Task: estimate the r²SCAN result for an excess electron self-trapped as a small polaron in Bi₆SeO₁₂ (space group R3̄, no. 148) (remark: the carrier may be free).
Answer: self-trapping energy E_ST 0.69 eV, level depth from the CBM (E_CBM − E) 1.65 eV and distortion energy E_dist 0.96 eV

Q: What does r²SCAN give for the (203̄) surface plane of RbNaLi₆Si₂O₈ (space group C2/m, no. 12) (terminated by Li (out of Li₂Si) over Rb₀.₅O₂ (out of RbNaLi₂O₆), O, LiSi (out of Li₂Si), Li (out of Li₂Si), Rb₀.₅NaLi₂O₄ (out of RbNaLi₂O₆), O, LiSi (out of Li₂Si) and Li₂Si, from the bulk band edges)?
A: The EA is -0.6 eV.

Q: What does r²SCAN give for the (010) surface plane of Sr₂InAlS₅ (space group Cmc2₁, no. 36) (terminated by half a plane of S over S)?
A: The surface energy γ is 0.5 J m-2.

Q: What does r²SCAN with HSE06 band edges give for a native Sr interstitial (Srᵢ) in Sr₆SnO₈ (space group Fm3̄m, no. 225) (remark: further charges may be stable)?
A: The (2+/+) charge transition level above the VBM is 3.82 eV, the (2+/+) charge transition level below the CBM is 0.15 eV, the (+/0) charge transition level above the VBM is 3.93 eV and the (+/0) charge transition level below the CBM is 0.04 eV.

Task: estimate the HSE result for the (111) surface plane of Ba₂UO₂(PO₄)₂ (space group P1̄, no. 2) (terminated by 2 O over 4 O, from the bulk band edges).
Answer: ionization potential (IP) 8.0 eV

Q: What does r²SCAN give for a neutral N vacancy (V_N) in antiperovskite Mn₃ZnN (space group Pm3̄m, no. 221) (N-rich)?
A: The formation energy of the unrelaxed defect is 2.18 eV and the ΔM_tot is 1.7 Bohr magnetons.

Task: estimate the r²SCAN result for the (100) surface of Ta3Cr3C (space group Fd-3m) (ending in Cr2C2 over 2 Cr and, on the other side, ending in 2 Cr over Ta).
Answer: γ_avg 3.73 J m-2 and tensile surface stress averaged over both faces and all in-plane directions 0.5 N/m

Q: What does r²SCAN with HSE06 band edges give for a native Zn interstitial (Znᵢ) in 4H-ZnS (in the growth regime where the defect forms most readily) (remark: further charges may be stable)?
A: The energy of defect formation with the Fermi level at the gap centre is 2.16 eV.

Q: What does HSE give for a Ti–Ge defect pair (Ti_Al–Ge_Al) in α-Al₂O₃ (space group R3̄c, no. 167) (remark: some electrons of Ge_Al–Ti_Al(-3) may be the host's own; another spin is within 0.1 eV)?
A: The magnetic moment (q = -3) is 1 Bohr magnetons.

Q: What does HSE give for an Al substitutional on Si (Al_Si) in gamma-Ca₂SiO₄ (remark: further charges may be stable)?
A: The ZPL energy for electron capture by the 0 charge state is 4.80 eV, the relaxation energy for electron capture in charge state 0 is 1.49 eV, the average vibrational quantum for electron capture by a centre of charge 0 is 60 meV, the lower limit of the Huang-Rhys parameter for electron capture at q = 0 is 24.8, the classical energy barrier to non-radiative electron capture by the defect in charge state 0 is 1.84 eV and the photoluminescence peak energy for radiative recombination of a conduction-band electron with the defect in charge state 0 is 3.31 eV.

Q: What does r²SCAN with HSE06 band edges give for Si vacancy in Pr5Si2O8(SeO3)3F (space group P-1) (site 2i at 0.12 0.72 0.38, in the growth that favours it most)?
A: The E_f(q = -4, E_F = E_VBM) is 14.94 eV.

Q: What does r²SCAN give for RuSb (space group Pnma, no. 62)?
A: The E_form is -0.1 eV/atom.

Task: estimate the r²SCAN+rVV10 result for the (010) surface plane of C₇H₉Cl₄Hg₂NO (space group P1̄, no. 2) (terminated by Hg over Cl).
Answer: out-of-plane displacement of outer mercury atoms (positive away from the slab centre) -0.85 angstrom

Q: What does r²SCAN give for the (100) surface plane of CaGa₄ (space group C2/m, no. 12) (terminated by Ga over CaGa₂)?
A: The out-of-plane displacement of outer gallium atoms (positive away from the slab centre) is -0.08 angstrom.

Q: What does r²SCAN give for a random alloy of ZnSe0.964O0.036 (space group P63mc)?
A: The E_form is -0.9 eV/atom.

Task: estimate the r²SCAN+rVV10 with HSE06 band edges result for Th vacancy in ThNI (space group P4/nmm).
Answer: no. of unpaired e⁻ (charge +2) 0.00, no. of unpaired e⁻ (charge +1) 1 and no. of unpaired e⁻ (charge -4) 0.00

Q: What does r²SCAN+rVV10 with HSE06 band edges give for a Mg substitutional on Ga (Mg_Ga) in AgGaSiSe₄ (space group I4̄, no. 82) (in the growth regime where the defect forms most readily)?
A: The E_f(q = 0, E_F = E_VBM) is 1.18 eV and the E_f(q = -1, E_F = E_VBM) is 1.32 eV.

Q: What does r²SCAN with HSE06 band edges give for a Mn substitutional on Mg (Mn_Mg) in MgGa₄O₇ (space group C2/c, no. 15)?
A: The full width at half maximum of the emission band at 300 K for hole capture at charge 0 is 0.69 eV.

Task: estimate the r²SCAN with HSE06 band edges result for a F substitutional on O (F_O) in Sr₂ZrO₄ (space group Pbam, no. 55) (on the 4g position, fractional coordinates 0.21, 0.05, 0) (remark: further charges may be stable).
Answer: zero-phonon transition energy for hole capture by the q = 0 defect 4.53 eV, relaxation energy for hole capture in charge state 0 1.16 eV, ⟨ħω⟩ (h⁺ capture, initial q = 0) 59 meV, S (Huang–Rhys, lower bound) for h⁺ capture at q = 0 19.7, crossing-point barrier for nonradiative multiphonon hole capture by the center in charge state 0 2.46 eV and emission peak energy for radiative hole capture in charge state 0 3.37 eV

Task: estimate the r²SCAN+rVV10 result for the (011̄5) surface plane of Sb₈Te₃ (space group R3̄m, no. 166) (terminated by Sb over Te).
Answer: average surface stress (f_xx + f_yy)/2 (positive in tension) 0.4 N/m

Task: estimate the HSE result for interstitial W (Wᵢ) in Pb₂ZrTiO₆ (space group R3m, no. 160) (remark: further charges may be stable).
Answer: (6+/4+) charge transition level above the VBM 2.19 eV, (6+/4+) charge transition level below the CBM 1.71 eV, (4+/3+) charge transition level above the VBM 2.32 eV, (4+/3+) charge transition level below the CBM 1.58 eV, (3+/2+) charge transition level above the VBM 2.57 eV and (3+/2+) charge transition level below the CBM 1.33 eV

Q: What does r²SCAN give for a random substitutional alloy of CoAlGa (Ga content 76.7%) (space group Pm3̄m, no. 221)?
A: The mean abs. μ_spin in Co spheres is 0.68 Bohr magnetons.

Task: estimate the r²SCAN with HSE06 band edges result for P on Si's site in clinopyroxene ZnSiO3 (space group C2/c).
Answer: (+/0) charge transition level above the VBM 5.20 eV and (+/0) charge transition level below the CBM 0.34 eV

Q: What does r²SCAN with HSE06 band edges give for an Er substitutional on Ga (Er_Ga) in ordered GaSb₀.₅P₀.₅ (space group I4̄2d, no. 122) (in the growth regime where the defect forms most readily)?
A: The energy of defect formation with the Fermi level at the gap centre is 2.23 eV.

Q: What does r²SCAN+rVV10 with HSE06 band edges give for Zn on Te's site in ZnTe (space group P63mc) (site 2b at 1/3 2/3 0.22)?
A: The zero-phonon transition energy for hole capture by the q = -1 defect is 1.41 eV, the relaxation energy for hole capture in charge state -1 is 0.38 eV, the ⟨ħω⟩ (h⁺ capture, initial q = -1) is 16 meV, the crossing-point barrier for nonradiative multiphonon hole capture by the center in charge state -1 is 0.70 eV, the emission peak energy for radiative hole capture in charge state -1 is 1.03 eV and the full width at half maximum of the emission band at 300 K for hole capture at charge -1 is 0.33 eV.

Task: estimate the r²SCAN result for the (103) surface plane of YMn₂Si₂ (space group I4/mmm, no. 139) (terminated by Mn over Si).
Answer: surface energy γ 1.5 J m-2

Task: estimate the r²SCAN result for the (001) surface plane of ScRh₂Ge (space group I4/mmm, no. 139) (terminated by half a plane of ScGe over 2 Rh).
Answer: out-of-plane displacement of outer scandium atoms (positive away from the slab centre) -0.26 angstrom and out-of-plane displacement of outer germanium atoms (positive away from the slab centre) -0.38 angstrom

Q: What does r²SCAN with HSE06 band edges give for a native Ba interstitial (Baᵢ) in β-BaZrF₆ (in the growth regime where the defect forms most readily) (remark: further charges may be stable)?
A: The E_f(q = +2, E_F = E_VBM) is -8.92 eV, the E_f(q = +1, E_F = E_VBM) is -1.63 eV and the E_f(q = 0, E_F = E_VBM) is 6.04 eV.

Task: estimate the r²SCAN result for the (100) surface plane of Sc₄C₅ (space group Pbam, no. 55) (terminated by Sc over C).
Answer: surface energy γ 1.8 J m-2

Q: What does HSE give for a S substitutional on O (S_O) in magnesite (MgCO₃) (space group R3̄c, no. 167)?
A: The (2+/+) charge transition level above the VBM is 1.25 eV, the (2+/+) charge transition level below the CBM is 5.91 eV, the (+/0) charge transition level above the VBM is 1.63 eV and the (+/0) charge transition level below the CBM is 5.54 eV.

Task: estimate the r²SCAN+rVV10 result for the (001) surface of C18H12CuKN2O2 (space group P-1) (ending in H (out of CH) over H, H (out of CH), C, C, C, C (out of CH), 2 H, C, C (out of CH) and CH).
Answer: out-of-plane displacement of outer hydrogen atoms (positive away from the slab centre) 0.15 angstrom

Q: What does HSE give for a C substitutional on O (C_O) in yavapaiite-type BaGe(PO₄)₂ (8j site at (0.02, 0.25, 0.32)) (remark: further charges may be stable)?
A: The (−/2−) charge transition level above the VBM is 5.16 eV and the (−/2−) charge transition level below the CBM is 1.38 eV.